First-principles data

According to r²SCAN, LaMg2Rh2 (space group P4/mbm, tetragonal) has an abs(CQ) for Mg of 4.40 MHz, a highest Mg NQR frequency of 1.31 MHz, a principal EFG component Vzz at the Rh site of 13.2 ×10²¹ V/m² and a Rh quadrupolar asymmetry parameter ηQ of 0.90. At the r2SCAN+rVV10 level, K3La2PuS6 (space group C2/m, monoclinic) shows a density of states effective mass for electrons of 11 m_e, a NC (300 K) of 9e+20 cm^-3, an energy separation to the next conduction band of the same spin of 0.07 eV, an opposite-spin CB edge relative to the overall CB minimum of 0.55 eV, a DOS effective mass m*_DOS (holes) of 16 m_e and an effective density of states at the valence band edge at 300 K of 1.6e+21 cm^-3. According to HSE06, NiCo16FeS16 (space group P4/mmm, tetragonal) has a size of the largest magnetic moment inside any cobalt atomic sphere of 2.03 μB, a size of the largest magnetic moment inside any nickel atomic sphere of 1.37 μB, a size of the largest magnetic moment inside any iron atomic sphere of 0.27 μB and a size of the largest magnetic moment inside any sulfur atomic sphere of 0.18 μB. According to r²SCAN, Y12Co6Bi (space group Im-3, cubic) has an elastic constant C11 of 96.1 GPa, an elastic constant C12 of 34.7 GPa and an elastic constant C44 of 31.9 GPa. At the r²SCAN level, MgAgIn (space group I4mm, tetragonal) shows an interband contribution to ε2 at 0.5 eV of 33, an interband contribution to ε2 at 0.75 eV of 44, an interband contribution to ε2 at 1 eV of 50, an interband contribution to ε2 at 1.25 eV of 29, an interband contribution to ε2 at 1.5 eV of 22 and an interband contribution to ε2 at 2 eV of 30. At the r2SCAN+rVV10 level, C36H34N2NiO6 (space group P-1) shows an elastic constant C24 of -0.5 GPa, an elastic constant C25 of 0.2 GPa, an elastic constant C26 of 3.2 GPa, an elastic constant C34 of 12.6 GPa, an elastic constant C35 of 10.9 GPa and an elastic constant C36 of 6.6 GPa. At the r²SCAN level, Sc2AgZn3 (space group Pmm2, orthorhombic) shows a bulk modulus K of 86 GPa. According to r2SCAN+rVV10, Ba3PdI2 (space group Immm, orthorhombic) has a volume per atom of 40.9 Å³/atom. According to r2SCAN+U, NiFeSnO4 (space group Imma, orthorhombic) has a ΔHf of -1.61 eV atom⁻¹. According to r²SCAN, Y3Mg7Ru (space group P6_3/mmc, hexagonal) has an average Bader charge of Y of 1.36 e, an average Bader charge of Mg of -0.26 e and an average Bader charge of Ru of -2.27 e. At the r²SCAN level, ScNb3Ru4 (space group Pmmm, orthorhombic) shows a dip position in the reflection spectrum of 750 nm and a reflectance at the dip minimum of 52 %. At the r²SCAN level, MgZn10In (space group Pmmm, orthorhombic) shows a reflectance at 450 nm of 83 %, a reflectance at 550 nm of 80 %, a reflectance at 633 nm of 80 % and a reflectance at 650 nm of 80 %.